Computed values

With BEEF-vdW, we obtain for Cd₂Sn₂BiSb₃ (space group C2) (remark: doubtful: it includes the strain energy of another functional's geometry) a formation energy of 0.0 eV/atom.

With PET-MAD-S 1.6 (machine-learned potential), we obtain for CaLa2Ru (space group C2/m) a formation energy of -0.2 eV/atom.